Within MACE-MPA-0 (machine-learned potential), the point defect La_Sr in SrIn2P2 (P6_3/mmc, No. 194) (sublattice concentration 1/6) is found to have a substitutional energy of -0.40 eV.